{"formula": "amorphous Ru48W12N40", "case": "melt-quenched, atoms at rest", "xc": "r2SCAN + Kubo-Greenwood on PBEsol geometries", "remark": "this method missed its lab check on glasses; a learned potential made the glass", "electrical resistivity in the T → 0 limit [μΩ·cm]": 205}
{"formula": "the reaction Al(CH2CHCH2)I2* → Al(CH2CHCH2)I* + I* on Al-terminated Ni2Al3(10-11)", "xc": "harmonic transition-state theory on r2SCAN+rVV10//rev-vdW-DF2", "remark": "the same calculation in rev-vdW-DF2 missed its lab check on barriers", "log10(kf/s⁻¹) at 200 °C": 8.5, "log10(kf/s⁻¹) at 300 °C": 9.4, "log10(kf/s⁻¹) at 400 °C": 10.1, "log10 of the backward rate constant in site⁻¹ s⁻¹ at 300 °C and unit coverages": 4.9, "log10 of the reactive sticking coefficient at 300 °C": 0.0}
{"formula": "1L SnSiSeTe (SnS-type, top Si/Te, bottom Sn/Se)", "case": "fixed-lattice uniform reversal", "xc": "LDA", "remark": "not checked against measurements", "energy barrier for polarization reversal [meV per 4-atom cell]": 7.11}
{"formula": "the reaction HCOOH* → HCOO* + H* on Ir(211) precovered with 1.8 CH2CHCH2 per nm²", "case": "1.09 nm² cell", "xc": "harmonic transition-state theory on optB88-vdW//rev-vdW-DF2", "remark": "the same calculation in rev-vdW-DF2 missed its lab check on clean surfaces' barriers; the barrier may be too low, as DFT didn't follow the whole path; any barrier to entering the layer is left out", "log10 of the reactive sticking probability at 300 °C, assuming no blocking by the layer": 0.0}
{"formula": "amorphous ternary oxide containing gallium and zinc in a mole ratio of 5 to 1", "case": "O atom (bonded to 3 Ga; to 2 Ga and 1 Zn without the defect; 2.49 Å from the defect) at an O vacancy holding one H (charge +1; as H on metal; the missing O was bonded to 3 Ga; nearest metals Ga at 1.7 Å, Ga at 2.7 Å, Ga at 2.8 Å, Ga at 3.1 Å and Ga at 3.4 Å)", "xc": "r²SCAN", "remark": "such values missed their lab check; a learned potential made the glass", "¹⁷O QCC (C_Q) [MHz]": 4.63, "electric field gradient asymmetry parameter": 0.74}
{"formula": "monoclinic gallia", "case": "complex of a substitutional Ca impurity at the Ga site and the Ga self-interstitial (Ca(Ga)–Gaᵢ), charge +2, on the Ga site with 4 O at 1.84 to 1.87 Å and the Ga site with 6 O at 1.94 to 2.07 Å, atom: O with 4 Ga at 1.88 to 2.22 Å and 1 Ca at 2.59 Å, 1.8 Å from the defect", "xc": "r2SCAN ΔSCF", "remark": "such values missed their lab check", "O 1s binding energy shift with respect to the corresponding site in the pristine bulk [eV]": 1.28, "O 1s XPS chemical shift vs. the mean of all oxygen sites in the defect-free crystal [eV]": 1.38, "O 1s initial-state CLS vs. the equivalent site in defect-free bulk [eV]": 1.30, "final-state contribution to the O 1s core-level shift relative to the same site in the perfect crystal [eV]": -0.02}
{"formula": "m-hafnium dioxide", "case": "complex of a substitutional Al impurity at the Hf site and a substitutional Ta impurity at the Hf site (Al(Hf)–Ta(Hf)), charge -1, spin 1/2, about C1 symmetry, nucleus: Ta with 7 O at 2.02 to 2.23 Å, part of the defect and with the most spin", "xc": "DD-PBE0 on HSE06 geometries", "remark": "transition-metal guests' couplings missed their lab check; the orbital term is left out, and may be large; the isotropic part lacks core polarization", "A_dip(¹⁸¹Ta) (A∥ = A_iso + 2A_dip) [MHz]": 77.4}
{"formula": "wurtzite GaN", "sg": "P63mc", "case": "Si on Ga's site next to a vacancy of Ga, net spin 1 μB at charge -1 and 0 μB at charge -2", "xc": "r²SCAN", "remark": "such energies were too low in their lab check", "vertical optical emission energy, conduction band to defect, charge -1 before capture [eV]": 0.47, "vertical photoionization energy for electron emission from charge state -2 [eV]": 1.32, "classical (Franck-Condon) emission energy for radiative hole capture at charge -2 [eV]": 1.04, "vertical photoionisation energy for hole release from charge state -1 [eV]": 1.90}